Computed values

| crystal | space group | system | theory | remark | result |
|---|---|---|---|---|---|
| gas-phase reaction CH3CH(CH3)CH(CH3)CH3 → 2 CH3CHCH3 | - | - | a collision-limit estimate on r2SCAN-D4//PBE0-D3(BJ) with Lindemann falloff | not checked against measurements | decadic logarithm of the maximum rate coefficient in s⁻¹ at 300 °C in 100 Pa of N₂ -6.5 |
| bare Co(0001) | - | surface Co atom (bonded to 9 Co, and to 2 C of the adsorbate; 0.1 Å above the adsorbate-free surface's top heavy atom; one of 2 alike) beside reacted MgCp2 (split into C5H5Mg (on Co) and C5H5 (on Co)), coverage 1.19 per nm² | r2SCAN ΔSCF on r2SCAN+rVV10 geometries | its lab check passed, but had no case like this; its calibration, in a metal, may not carry over; other products may be lower; about the mean of a spin-split line | binding energy E_b of the cobalt 2p3/2 level with respect to the Fermi energy after calibration to one experimental line 778.28 eV |
| O dangling bond (backed by one Si) with added H near the interface of SiO2 on Si(001) (model 3) | - | at a depth of 5.4 Å in amorphous SiO₂ from interface 1 | HSE06 | one site in one model; a lower structure may be missing; this method missed its lab check | E(products) − E(reactants) for passivation by atom exchange with molecular H₂, with ε_F at silicon midgap -2.49 eV |
| amorphous InGaZnO4 of low density (4.75 g/cm³) | - | O atom (neighbours Zn at 1.96 Å (which has 4 O), In at 2.28 Å (5 O), In at 2.30 Å (6 O), In at 2.31 Å (3 O); 3.04 Å from the defect) at an O vacancy holding one H (charge -1; as H on metal; the missing O was bonded to 2 In and 1 Zn; nearest metals In at 1.4 Å, In at 2.4 Å, Zn at 2.6 Å, Ga at 3.1 Å and In at 3.7 Å) | HSE06 on r2SCAN geometries | such values missed their lab check; a learned potential made the glass; metals trap two of the electrons, and in HSE06 such forms are almost never as stable as charge +1; the sign means little, as η is near 1 | oxygen-17 quadrupolar coupling C_Q -2.08 MHz; quadrupole asymmetry parameter η 0.90 |
| AlN | - | Si-for-N substitution, direction-averaged, q = -1, n_def = 1e20 cm⁻³, carrier-phonon scattering not included | PBEsol (partly with r2SCAN force constants) + T-matrix and Boltzmann transport | the same calculation in r2SCAN missed its lab check on dopants that give free carriers; the defect's scattering is probably a little low; the change in the bonds probably reaches beyond the atoms calculated | lattice contribution to the thermal conductivity at 200 K 176 W/(m K); lattice contribution to the thermal conductivity at 400 K 97.7 W/(m K); lattice contribution to the thermal conductivity at 600 K 70.4 W/(m K) |
| TiN(111), with a full layer of O in the places of the next N, and H on one O in three | - | reaction O-H* + WF6 → O-WF5* + HF, 0.93 nm² cell | r2SCAN+rVV10 | not checked against measurements | E(adsorbed products) − E(separated reactants) -0.47 eV; reaction energy to the fully separated products, referenced to the separated reactants -0.19 eV; desorption energy of the gaseous by-product 0.29 eV |
| Sc in place of Hf at the 180° domain wall on (010) in polar orthorhombic (Pca21) Hf0.5Zr0.5O2 | - | with the tetragonal pattern kept and the polar layers in register, cations ordered in planes that alternate along c, charge -1, defect at (0, 0, 0) of the non-polar parent's cell, one defect per 53 Å² of wall, wall moving with oxygen staying in its cation tetrahedron | r2SCAN+rVV10 | not checked against measurements | total barrier to moving the same area of domain wall with no defect present 0.141 eV |
| TiN(111)/orthorhombic Hf₀.₅Zr₀.₅O₂/TiN(111) stack with 5.6 additional O atoms per nm² | - | O atom (bonded to 1 Ti at 1.92 Å and 2 Zr at 2.01 to 2.07 Å; 1.9 Å into the orthorhombic Hf0.5Zr0.5O2 from the electrode's outer plane that the polarization points away from) in a stack | r2SCAN ΔSCF | atoms' shifts narrowly missed their lab check; one small model of the interface; the oxide has a head-to-head domain wall; the shift's zero is unsure by a few tenths of an eV | O 1s XPS chemical shift referenced to the mean line of atoms 3 to 5.5 Å from the metal in orthorhombic Hf₀.₅Zr₀.₅O₂ -1.45 eV |
| gas-phase DEA reaction Ta(O)H + e⁻ → TaO⁻ + H | - | - | B2GP-PLYP-D3(BJ)//ωB97X-D3(BJ) | not checked against measurements; a ground state's spin is unsure; spin-contaminated | thermochemical onset at 0 K 1.73 eV |
| reaction Sc(acac)2* + H* → Sc(acac)* + Hacac* on Al/Sc-terminated Al3Sc(111) | - | Hacac: acetylacetone (enol), acac: acetylacetonate | harmonic transition-state theory on r2SCAN+rVV10//rev-vdW-DF2 | the same calculation in rev-vdW-DF2 missed its lab check on barriers; the saddle is only one stage's, and another may be higher; the barrier may be too low, as DFT didn't follow the whole path; DFT didn't follow the whole path; the saddle is mainly another motion than the bond's breaking | lg(k_f/s⁻¹) at 200 °C, site-normalised, unit coverages -18.3; lg(k_f/s⁻¹) at 300 °C, site-normalised, unit coverages -12.6; lg(k_f/s⁻¹) at 400 °C, site-normalised, unit coverages -8.6; lg(k_rev/s⁻¹) at 300 °C, site-normalised, unit coverages 4.1 |
| diamond cubic Si | Fd-3m | interstitial Sc, charge 0, spin 3/2, about Td symmetry, nucleus: Si with 4 Si at 2.32 to 2.45 Å and 1 Sc at 2.51 Å, 2.51 Å from the atom with the most spin, mean of 4 alike | r2SCAN on HSE06 geometries | the ground state is unsure; sensitive to the k-mesh | spin-up minus spin-down electron count in the atom's Voronoi cell 0.054 electrons |
| F⁻-mediated splitting of In(OH)F(H₂O)-NHIn(OH)₂(H₂O) (InN model cluster) at its In–N bond under aqueous conditions | - | with 3 extra explicit water molecules and 1 M etchant, route where the new group first attaches to the metal | ωB97M-V/C-PCM//B3LYP-D4 | this method missed its lab check; includes the metal's uptake of water; the metal may hold too few waters; forms with a further bridge, which can be much lower, were left out | G(reactant complex) − G(separated reactants) at 25 °C -28.5 kJ mol⁻¹; G(TS1) − G(separated reactants) for In–F formation at 25 °C -10.3 kJ mol⁻¹; Gibbs energy with respect to the infinitely separated reactants of the intermediate with the bond intact and a new group other than water coordinated to the metal at 25 °C -65.3 kJ mol⁻¹; Gibbs free energy change ΔG on going from the separated reactants to the second TS (In–N scission) at 25 °C 4.6 kJ mol⁻¹; ΔG_PC relative to isolated reactants (T = 25 °C) -49.6 kJ mol⁻¹ |